Computed values

Within LDA, the indium aluminum arsenide In2AlAs3 [I-4m2, no. 119] (remark: doubtful: the gap is so narrow that the bands may be inverted) is found to have an effective mass of electrons of 0.02 m_0.
C2HfSi [P3m1, no. 156] was studied in PBEsol, where its effective mass of electrons equals 0.34 m_0.
the mercury fluoride HgF2 [Fm-3m, no. 225] (at 6 GPa) was studied in PBE+SOC, where its effective mass of electrons equals 0.28 m_0.
Within LDA, the aluminum nitride AlN (-1% biaxial strain in the (0001) plane) is found to have an effective mass of electrons of 0.34 m_0.